According to HSE06, Rh_Si in Si (charge 0, spin 1/2, about C3v symmetry, nucleus: Si with 1 Rh at 2.30 Å and 3 Si at 2.35 to 2.39 Å, 3.9 Å from the atom with the most spin, mean of 3 alike) (remark: sensitive to the k-mesh; the isotropic part lacks core polarization) has a principal ²⁹Si hyperfine value (smallest in size) of -0.67 MHz, a principal ²⁹Si hyperfine value (middle in size) of -2.29 MHz and a principal ²⁹Si hyperfine value (largest in size) of -9.34 MHz.

According to HSE06, Ta_i in beta-N4Si3 (charge 0, spin 1/2, about S6 symmetry, nucleus: Si with 4 N at 1.74 to 1.76 Å, 2.76 Å from the atom with the most spin, mean of 6 alike) (remark: the isotropic part lacks core polarization) has a principal ²⁹Si hyperfine value (smallest in size) of 2.63 MHz, a principal ²⁹Si hyperfine value (middle in size) of 3.62 MHz and a principal ²⁹Si hyperfine value (largest in size) of 4.64 MHz.

At the HSE06 level, Cr_Si in 4H-CSi (4H polytype, charge +1, spin 1/2, on the hexagonal site of Si, about C1 symmetry, nucleus: Si with 4 C at 1.88 to 1.91 Å, 3.1 Å from the atom with the most spin, mean of 3 alike) (remark: the isotropic part lacks core polarization) shows a principal ²⁹Si hyperfine value (smallest in size) of -15.8 MHz, a principal ²⁹Si hyperfine value (middle in size) of -16.4 MHz and a principal ²⁹Si hyperfine value (largest in size) of -19.6 MHz.